formula	space group	case	method	remark	result
W3NbS7Se	P3m1	+2% biaxial strain in the (0001) plane	DFT (PBE)	doubtful	average DOS within approximately ±0.4 eV of the Fermi level 0.194 states/eV per atom
N₃Nb₂Ta	Pmn2₁, orthorhombic	(001) biaxial strain, ε = +1.6%	DFT (PBE)	-	average DOS within approximately ±0.4 eV of the Fermi level 0.098 states/eV per atom; strain energy E_s 11.98 meV per atom; mean biaxial stress (tension positive) 10.91 GPa